Computed values

r2SCAN+U predicts that LuTiO3 (Cc) has a ΔH_f of -3.54 eV/atom.

DFT-r2SCAN gives SrCe5Ni3 (P4/mmm) a ΔH_f of -0.02 eV/atom.